First-principles data

With HSE06 ΔSCF, we obtain for an O atom (bonded to 2 Si at 1.63 to 1.64 Å with an angle of 136°; 2.5 Å from the defect's centre; 0.6 Å into the amorphous SiO2 from the Si/SiO2 interface at the channel's upper face) at interstitial H (charge +1; 1.3 Å into the amorphous SiO2 from the Si/SiO2 interface at the channel's upper face) in a stack of HfO₂/SiO₂ (IL)/Si(001) (remark: atoms' shifts narrowly missed their lab check; one small model of the interface; not converged with the cell's size) a defect-induced shift in the O 1s binding energy of the same atom of 0.29 eV.
With r2SCAN-D4/SMD//B3LYP-D4, we obtain for the breaking of the Si-O bond in a cluster model of SiO₂, Si(OH)₂F-OSi(OH)₃, on reaction with OH⁻ in the aqueous phase (no further explicit waters, etchant at 1 mol/L, associative path) (remark: this method missed its lab check; the change with temperature is unreliable; with so few waters the separated reactants lie too high, so the etchant seems too reactive) a log10 of the Eyring rate constant per bond (s⁻¹) at 80 °C and 1 M etchant of 7.5.
With r²SCAN, we obtain for Ga-substituted wurtzite AlN (33.3% cation-site substitution) (zero stress, one Al₃₂Ga₁₆N₄₈ SQS supercell, coherent switching path through the planar layered-hexagonal structure) (remark: not checked against measurements) a ferroelectric switching barrier of 357.4 meV per formula unit and a ΔE(reversed − initial), same dopant site occupancy of 0.0 meV per formula unit.
With LAK ΔSCF on r2SCAN geometries, we obtain for an O atom (neighbours Ga at 1.81 Å (which has 4 O), Zn at 1.96 Å (4 O), In at 2.00 Å (4 O); 2.56 Å from the defect) at an O vacancy (charge +2; the missing O was bonded to 2 In and 1 Zn; nearest metals In at 2.0 Å, In at 2.1 Å, Zn at 2.8 Å, Zn at 3.5 Å and Ga at 3.6 Å) in InGaZnO₄ in the amorphous phase (remark: not checked against measurements; a learned potential made the glass; includes a lasting rearrangement of the glass; without the cell's charged background, about 0.2 eV higher per unit of positive charge) a XPS chemical shift ΔEb of the O 1s level relative to its mean in the defect-free film of 0.33 eV.
Calculations on the reaction SiF* → F* + Si* on Si-terminated NbSi₂(10-12) with rev-vdW-DF2 (remark: not checked against measurements) yield a reaction energy for separately adsorbed reactants and products of 0.30 eV.
Calculations on an H atom (of a hydroxyl; nearest O at 0.996 and 1.75 Å; its O has Zn at 1.98 Å (which has 4 O), In at 2.17 Å (5 O), Zn at 2.33 Å (5 O)) at interstitial H (charge +1; as a hydroxyl; nearest metals Zn at 2.5 Å, In at 2.6 Å, Zn at 2.6 Å, Zn at 2.6 Å and Zn at 2.6 Å) in a-InZnO (In:Zn = 1:3) with HSE06 on r2SCAN geometries (remark: such values missed their lab check, which had only other elements; a learned potential made the glass) yield a nuclear quadrupole coupling constant C_Q of ²H of 0.206 MHz and a η (EFG) of 0.04.
Calculations on an interstitial Cl atom (Clᵢ) in Al₂Lu (space group #227) with r²SCAN yield a ΔV_rel, 192-site supercell of 26.2 Å³ and a minimum interatomic distance between the defect atom and Al of 2.25 Å.
With DFT-LDA, we obtain for w-Al₀.₆₇Sc₀.₃₃N with mutually compensating cation and nitrogen vacancies (2.08% and 2.08% of the respective sublattices) (σ = 0, single SQS configuration, Al₃₁Sc₁₆N₄₇) (remark: the same calculation in r2SCAN+rVV10 missed its lab check) a thickness coupling coefficient kt² of 31.0 %.
Calculations on an O atom (bonded to 1 In, 1 Ga and 1 Zn; to 2 In, 1 Ga and 1 Zn without the defect; 3.72 Å from the defect) at an O vacancy holding one H (charge +1; as H on metal; the missing O was bonded to 1 In and 2 Ga; nearest metals Ga at 1.9 Å, In at 2.0 Å, Ga at 2.9 Å, In at 3.1 Å and Zn at 3.3 Å) in a-InGaZnO (In:Ga:Zn = 1:2:1) with LAK on r2SCAN geometries (remark: such values missed their lab check; a learned potential made the glass; includes a lasting rearrangement of the glass; the sign means little, as η is near 1) yield a nuclear quadrupole coupling constant C_Q of ¹⁷O of -2.47 MHz.
Calculations on the vacancy–In complex (VSi–InSi) in diamond cubic elemental silicon (space group #227) (charge -2, spin 1/2, about C2h symmetry, nucleus: In with 6 Si at 2.81 to 2.83 Å, part of the defect, 2.83 Å from the atom with the most spin) with DD-PBE0 on HSE06 geometries yield a spin density integrated over the atom's Voronoi cell of 0.004 electrons.
Calculations on the gas-phase reaction ZnMe(O2CH) → ZnHMe + CO2 with transition-state theory on r2SCAN-D4//PBE0-D3(BJ) (remark: not checked against measurements) yield a log10 k_uni (s⁻¹) in the high-pressure limit at 200 °C of -0.3, a log10 k_uni (s⁻¹) in the high-pressure limit at 300 °C of 2.2 and a log10 k_uni (s⁻¹) in the high-pressure limit at 400 °C of 3.9.
Calculations on a free-standing wire, 1.73 nm across and running along [111], of elemental tantalum (Ta) (space group #229) (37 atoms/cell) with RPBE on rescaled r2SCAN geometries (remark: functionals differ widely on its moments; its moments gain little, and may vanish with more k-points) yield a largest local magnetic moment on any atom of 0.00 μB.